Computed values

Compound, Symmetry, Functional, Remark, Result
Y6As2TeS3, "C2/m, no. 12", r²SCAN, -, number of electrons in occupied 4d states per Y atom 2.1; number of electrons in occupied 4s states per As atom 1.5; DOS-weighted average of E − E_F over occupied As 4s states -11.47 eV; number of electrons in occupied 4p states per As atom 4.0; DOS-weighted average of E − E_F over occupied As 4p states -3.33 eV; number of electrons in occupied 5s states per Te atom 1.6
Hf2FeCo, "P4/mmm, no. 123", r²SCAN, -, EFG V_zz (Hf) 2.75 ×10²¹ V/m²; hafnium electric field gradient (EFG) asymmetry parameter 0.77; absolute value of eQV_zz/h at the hafnium nucleus 224 MHz; highest nuclear quadrupole resonance frequency of hafnium 45.1 MHz; EFG V_zz (Fe) -0.76 ×10²¹ V/m²; iron electric field gradient (EFG) asymmetry parameter 0.00
SrCaCoN2, "C2/m, no. 12", r²SCAN, -, second-order elastic constant C44 25.3 GPa; second-order elastic constant C55 21.9 GPa; second-order elastic constant C66 30.3 GPa; second-order elastic constant C15 16.4 GPa; second-order elastic constant C25 -11.5 GPa; second-order elastic constant C35 21.0 GPa
SrLa11, "P6/mmm, no. 191", r²SCAN, -, average Bader volume per Sr atom 27.0 Å^3; average Bader volume per La atom 40.0 Å^3
BaPdPt2Ga4, "R-3m, no. 166", r²SCAN, -, mean atomic volume 19.6 Å³/atom
BaCaAsH, "P6_3mc, no. 186", r²SCAN+rVV10, -, "number of electrons in occupied 1s states per H atom 1.6; hydrogen 1s band centre (filled states only, valence band top at zero) -2.35 eV"
Sr2Rh5Ge4, "Fmmm, no. 69", r²SCAN, -, real part of the dielectric function at 633 nm -0.54; imaginary permittivity ε″ at 633 nm 12
Sn5SbSe4, "I4/m, no. 87", r²SCAN+rVV10, -, "absorption cross section per particle volume (C_abs/V) for a small sphere immersed in water, 400 to 700 nm 9.2 μm²/μm³; absorption cross section per particle volume (C_abs/V) for a small sphere immersed in water, 700 to 1350 nm 2.7 μm²/μm³"
YMg3Cu, I4mm, r²SCAN, -, number of electrons in occupied 4d states per Y atom 2.4; DOS-weighted average of E − E_F over occupied Y 4d states -1.49 eV; number of electrons in occupied 3d states per Cu atom 9.8; DOS-weighted average of E − E_F over occupied Cu 3d states -3.17 eV
Sc3Rh4Al, "R-3m, no. 166", r²SCAN, -, dip position in the reflection spectrum 410 nm; minimum reflectance of the dip 32 %
Mg7IrPt2, P3m1, r²SCAN, -, width of the hyperbolic region 0.00 eV; mean interband ε″ (800–2500 nm) 33
C5H3CdN5O2, "P2_1/c, no. 14", r²SCAN+rVV10, -, C–H nearest-neighbor distance 1.08 Å; distance between nearest nitrogen atoms 1.15 Å; C–O nearest-neighbor distance 1.25 Å; C–N nearest-neighbor distance 1.33 Å; Cd–N nearest-neighbor distance 2.24 Å
Zr2Zn3Sn, Fmmm, r²SCAN, -, number of electrons in occupied 4d states per Zr atom 3.6; DOS-weighted average of E − E_F over occupied Zr 4d states -1.99 eV; number of electrons in occupied 3d states per Zn atom 9.9; DOS-weighted average of E − E_F over occupied Zn 3d states -7.60 eV; number of electrons in occupied 5s states per Sn atom 1.4; DOS-weighted average of E − E_F over occupied Sn 5s states -8.50 eV
C14H12N6O6Zn, "P2_1/c, no. 14", r²SCAN+rVV10, -, conduction-band density-of-states effective mass 7.9 m_0; conduction band effective density of states N_c at 300 K 5.6e+20 cm^-3; splitting between the lowest and second-lowest conduction bands 0.00 eV; hole effective mass m_h* 7.0 m_0; m_h* (DOS) 10 m_0; N_V (300 K) 8.2e+20 cm^-3
Tl2ThTe3, "C2/m, no. 12", r²SCAN+rVV10 shifted to the HSE06 gap, -, calculated onset energy in excess of the band gap E_g 0.55 eV; energy at which direct absorption first reaches 10 per micrometre 2.51 eV; optical absorption coefficient for vertical transitions at a wavelength of 589 nm 0.00 per μm; photovoltaic efficiency limit of a 0.5 μm film from direct optical transitions 11.9 %
La5Al4Br4, "I4/mcm, no. 140", r²SCAN+rVV10, -, E_f -1.28 eV per atom
Sc2Te, "I4/mmm, no. 139", r²SCAN, -, mean atomic volume 22.8 Å³/atom
KBaNpS4, I4mm, HSE06, -, calculated band gap 1.51 eV
NiIr, "P4/mmm, no. 123", r²SCAN, -, "absorption cross section per particle volume (C_abs/V) for a small sphere immersed in water, 400 to 700 nm 8.8 μm²/μm³; absorption cross section per particle volume (C_abs/V) for a small sphere immersed in water, 700 to 1350 nm 1.7 μm²/μm³"
Ag12Zn3Ga, "P4/mmm, no. 123", r²SCAN, -, unscreened Drude plasma frequency ħω_p 7.68 eV; minimum unscreened plasma energy over polarizations 7.37 eV; plasmonic figure of merit −ε′/ε″ at 633 nm 2.6; opaque-surface solar absorptance α_sol 13 %; luminous transmittance of a 10 nm thick film 39 %; width of the hyperbolic region 0.00 eV
Hf3PdPt2Zn2Al, Amm2, r²SCAN, -, DOS at the Fermi level (SOC included) 0.51 per eV per atom
HfPt2, Cmcm, r²SCAN, "metallic, and in good metals electrons carry most of the heat", "electronic heat conductivity λ_e at 300 K by the Wiedemann–Franz–Lorenz law 23 W m-1 K-1; B/G 3.78; longitudinal sound velocity 3.83 km s⁻¹; transverse acoustic velocity 1.69 km s⁻¹; average sound velocity 1.91 km s⁻¹; Debye characteristic temperature 221 K; κ_L,min 0.60 W m-1 K-1"
DyMn6Sn6, "P6/mmm, no. 191", r²SCAN, -, number of electrons in occupied 5p states per Sn atom 3.0; DOS-weighted average of E − E_F over occupied Sn 5p states -3.24 eV
HgAlIO6, P-31c, r²SCAN shifted to the HSE06 gap, -, refractive index extrapolated to infinite wavelength 1.98; electronic dielectric constant 3.94; refractive index n (λ = 589 nm) 2.04; long-wavelength refractive-index anisotropy 0.004; optical anisotropy Δn (589 nm) 0.003; energy at which direct absorption first reaches 1 per micrometre 3.53 eV